Simulation summary

BEEF-vdW predicts that Sc3Bi2Se (space group C2/m) has a D(E) averaged from about 0.4 eV below to about 0.4 eV above EF of 0.509 states/eV per atom.
r2SCAN+SOC predicts that Zr2CN (space group P3m1) has a theoretical E_gap of 0.0 eV.
LAK predicts that Y2TiNbGe2 (space group P-4m2) has a D(E) averaged from about 0.2 eV below to about 0.2 eV above EF of 0.795 states/eV per atom and a maximum site-projected spin moment of 0.000 μ_B.
rVV10 gives MnNiPdO6 (space group P312) (remark: without LO-TO splitting) a top zone-centre optical mode of 568 1/cm.
HSE12 gives LaPtZn (space group P63/mmc) a min. optical phonon freq. at Γ (imag. as negative) of 60.98 1/cm.
DFT (PBEsol) gives ordered AlAs0.5Sb0.5 (space group Pmn21) (remark: doubtful) a total (electronic + ionic) dielectric constant of 13.
WC predicts that hexagonal CaH2 (input structure: Cmcm, No. 63) (remark: doubtful: it includes the strain energy of another functional's geometry) has an energy difference ΔE with respect to the Pnma phase of 44.51 meV atom⁻¹.
DFT (r2SCAN) gives Ti2AgNiAl2 (space group P-6m2) a D(E) averaged from about 0.2 eV below to about 0.2 eV above EF of 0.895 states/eV per atom, a direction-averaged ωp of 4.207 eV, a Drude plasma frequency for light polarized in the basal plane of 2.477 eV, a Drude plasma energy ħω_p along the c axis of 6.391 eV, a ρ0λ averaged over transport directions of 9.894 10⁻¹⁶ Ω m² and a basal-plane resistivity scaling figure of merit (ρ0λ) of 26.84 10⁻¹⁶ Ω m².